First-principles data

| crystal | system | theory | remark | result |
|---|---|---|---|---|
| rutile TiO2 with 2 La for Ti and 1 O vacancy in 16 formula units | lowest arrangement found, stress-free, space group P1 | DFT (PBEsol) | not checked against measurements; the rutile cell is partly reconstructed; the rutile cell can't hold a distortion that may lower it | lowest Γ-point optical phonon frequency (47-atom cell, no LO-TO splitting) 28 cm⁻¹ |
| SrHfO3 perovskite (1 In replacing Hf, 1 H interstitial, 8-f.u. cell) | lowest arrangement found, stress-free, space group P1 | DFT (PBEsol) | not checked against measurements | lowest Γ-point optical phonon frequency (41-atom cell, no LO-TO splitting) 67 cm⁻¹; Gamma-point frequency of the top optical branch (41-atom cell, nonanalytic term omitted) 3169 cm⁻¹ |